{"formula": "thermal (plasma-free) ALD of Mo on Mo(110), Mo(C6H6)2 + N2H4 chemistry", "case": "doses: 10 Pa for 2 s then 100 Pa for 10 s, with 5 s purges", "xc": "a mean-field microkinetic model on RPBE//rev-vdW-DF2 (worse than guessing on published processes)", "remark": "this model missed its lab check; the model has no sink for the precursor's carbon, so any that stays limits growth; saturation is unsure, as dense layers rebuild the surface; no growth of Mo, with solid Mo2C favoured; that may be false, as this functional puts deposition too far uphill; a gap in growth may be false, as a full layer can jam in the model", "net Mo growth per cycle (200 °C) [atoms/nm²]": 0.00}
{"formula": "MoSi2 deposited by thermal ALD (Mo(CO)6 pulse, then SiH4 pulse) on Mo/Si-terminated tetragonal MoSi2(110)", "case": "doses: 10 Pa for 2 s then 100 Pa for 10 s, with 5 s purges", "xc": "a mean-field microkinetic model on rev-vdW-DF2 (worse than guessing on published processes)", "remark": "this model missed its lab check; growth from the precursor alone may be false; the model has no sink for the precursor's carbon, so any that stays limits growth; unlimited, CVD-like growth from an endless supply of gas, with solid C favoured; the amount may depend on the film's assumed reach; the precursor alone deposits more if its residues can form a compound; not yet steady", "net Mo growth per cycle (400 °C) [atoms/nm²]": 50, "net Si growth per cycle (400 °C) [atoms/nm²]": 100}